Computed values

We ran PET-OMat-S (machine-learned potential) on ordered Zn0.5Cd0.5Te (space group P3m1) (-1.5% [11-20] uniaxial strain) and found that its strain energy is 1.004 meV/atom and its applied uniaxial stress (σ > 0 for tension) is -0.655 GPa.

When γ-Si3N4 (space group Fd-3m) (+3.6% shear strain between [001] and [110]) is calculated with GFN1-xTB (tight binding), the strain energy is 7.498 meV/atom and the τ is 7.396 GPa.

When HgSn2SeTe2 (space group P-3m1) (-1% isotropic strain within the (0001) plane) is calculated with DFT-PBE (remark: doubtful), the strain energy is 1.319 meV/atom.

When Al3GaAs4 (space group P-43m) (-0.75% biaxial strain in the (111) plane) is calculated with revPBE+D3(BJ), the strain energy is 0.466 meV/atom and the ⟨σ∥⟩ (tension positive) is -1.384 GPa.

When Au4In7Sb (space group Amm2) (-3% uniaxial strain along [010]) is calculated with PET-OMAD-S (machine-learned potential), the strain energy is 2.516 meV/atom and the applied uniaxial stress (σ > 0 for tension) is -1.149 GPa.

When InAgAsI (space group R3m) (-3% isotropic strain within the (11-20) plane) is calculated with DFT (LDA), the strain energy is 12.91 meV/atom and the ⟨σ∥⟩ (tension positive) is -2.295 GPa.

We ran GFN1-xTB (tight binding) on an isolated sheet of MoSSe (biaxially strained in plane by +1%) and found that its strain energy is 1.904 meV/atom and its mean in-plane 2D stress (positive = tensile) is 0.954 N/m.

We ran DFT-PBEsol on Ta3NbV2N6 (space group P321) (+1.6% biaxial strain in the (0001) plane, other dimensions held) and found that its strain energy is 12.08 meV/atom and its ⟨σ∥⟩ (tension positive) is 11.33 GPa.

When ordered Ga0.5Al0.5P (space group P3m1) (+1.6% [0001] uniaxial strain) is calculated with GFN1-xTB (tight binding), the strain energy is 2.271 meV/atom and the applied uniaxial stress (σ > 0 for tension) is 2.058 GPa.

When Cd8Se3Te5 (space group Pm) (-3.6% uniaxial strain along [010]) is calculated with DFT-PBE, the strain energy is 5.589 meV/atom and the applied uniaxial stress (σ > 0 for tension) is -1.471 GPa.

We ran DFT-PBE on wurtzite zinc monosulfide (-1% isotropic strain within the (0001) plane) and found that its strain energy is 2.022 meV/atom and its ⟨σ∥⟩ (tension positive) is -1.479 GPa.

When Co2RhRu (space group C2/m) (+1% isotropic strain within the (100) plane) is calculated with PET-OMat-S (machine-learned potential), the strain energy is 3.362 meV/atom and the ⟨σ∥⟩ (tension positive) is 4.203 GPa.

When rock-salt ZnO (space group Fm-3m) (+4.5% shear strain between [110] and [001]) is calculated with PBE+D3(BJ), the strain energy is 5.190 meV/atom and the τ is 3.751 GPa.

When an isolated sheet of Sb2TaNbS8 (biaxially strained in plane by +0.5%) is calculated with PET-OMAD-S (machine-learned potential), the strain energy is 0.453 meV/atom and the mean in-plane 2D stress (positive = tensile) is 0.374 N/m.

We ran optB88-vdW on Cd4SSeTe2 (space group P3m1) (+2% strain along the [0001] axis, no transverse cell relaxation) and found that its strain energy is 2.567 meV/atom and its applied uniaxial stress (σ > 0 for tension) is 1.271 GPa.

When Ta2HfC3 (space group Immm) (-1.5% isotropic strain within the (001) plane) is calculated with PET-OMAD-S (machine-learned potential), the strain energy is 8.874 meV/atom and the ⟨σ∥⟩ (tension positive) is -8.581 GPa.

We ran PBE+rVV10L on hexagonal boron nitride (-1.5% isotropic strain within the (0001) plane) and found that its strain energy is 14.41 meV/atom and its ⟨σ∥⟩ (tension positive) is -16.69 GPa.

When niobium monophosphide (space group I41md) (+3% isotropic strain within the (110) plane) is calculated with AM05, the strain energy is 36.53 meV/atom and the ⟨σ∥⟩ (tension positive) is 12.01 GPa.

When ordered Sc0.8In0.2N (space group R-3m) (+1.6% equibiaxial strain in (0001), other strain components zero) is calculated with MACE-MPA-0 (machine-learned potential), the strain energy is 8.962 meV/atom and the ⟨σ∥⟩ (tension positive) is 7.380 GPa.

When PtNa2O2 (space group Immm) (+1% [001] uniaxial strain) is calculated with DFT-PBEsol, the strain energy is 0.307 meV/atom and the applied uniaxial stress (σ > 0 for tension) is 0.990 GPa.

We ran PET-MAD-S 1.6 (machine-learned potential) on In2Zn (space group I4/mcm) (+0.8% [001] uniaxial strain) and found that its strain energy is 0.096 meV/atom and its applied uniaxial stress (σ > 0 for tension) is 0.176 GPa.

When WNbSi4 (space group Amm2) (+2.25% equibiaxial strain in (010), other strain components zero) is calculated with PET-OMat-S (machine-learned potential), the strain energy is 16.89 meV/atom and the ⟨σ∥⟩ (tension positive) is 7.933 GPa.

When TaSi3C2Ge2 (space group Pm) (+1.6% strain along the [100] axis, no transverse cell relaxation) is calculated with PET-OMat-S (machine-learned potential), the strain energy is 2.939 meV/atom and the applied uniaxial stress (σ > 0 for tension) is 3.889 GPa.

When Ni7Al2Ga2 (space group P-6m2) (-3% biaxial strain in the (0001) plane, other dimensions held) is calculated with PET-OMat-S (machine-learned potential), the strain energy is 30.43 meV/atom and the ⟨σ∥⟩ (tension positive) is -14.17 GPa.

When PbSnCTe (space group R3m) (+3% uniaxial strain along [11-20]) is calculated with rev-vdW-DF2 (remark: doubtful), the strain energy is 3.605 meV/atom.

When WMo (space group Ama2) (+3.6% biaxial strain in the (010) plane) is calculated with PET-OMAD-S (machine-learned potential), the strain energy is 49.05 meV/atom and the ⟨σ∥⟩ (tension positive) is 13.59 GPa.

When CsTiCl3 (space group P63/mmc) (-1.5% biaxial strain in the (0001) plane, other dimensions held) is calculated with PET-OMat-S (machine-learned potential), the strain energy is 1.091 meV/atom and the ⟨σ∥⟩ (tension positive) is -0.446 GPa.

We ran EAM (force field) on Al6TaTi (space group P4/mmm) (+0.5% isotropic strain within the (001) plane) and found that its strain energy is 0.138 meV/atom and its ⟨σ∥⟩ (tension positive) is 0.328 GPa.

We ran MACE-MPA-0 (machine-learned potential) on ordered Mg0.5Zn0.5Se (space group P3m1) (+1% [1-100] uniaxial strain) and found that its strain energy is 0.448 meV/atom and its applied uniaxial stress (σ > 0 for tension) is 0.563 GPa.

When NbTa2N3 (space group P-62m) (-1.5% isotropic strain within the (0001) plane) is calculated with PET-MAD-S 1.6 (machine-learned potential), the strain energy is 10.45 meV/atom and the ⟨σ∥⟩ (tension positive) is -10.71 GPa.

We ran PET-MAD-S 1.6 (machine-learned potential) on ordered Ta0.5Nb0.5N (space group P-6m2) (+3% equibiaxial strain in (0001), other strain components zero) and found that its strain energy is 37.32 meV/atom and its ⟨σ∥⟩ (tension positive) is 18.21 GPa.

When TiZrBa2O6 (space group P4/mmm) (+1% isotropic strain within the (110) plane) is calculated with DFT-r2SCAN, the strain energy is 2.619 meV/atom and the ⟨σ∥⟩ (tension positive) is 3.350 GPa.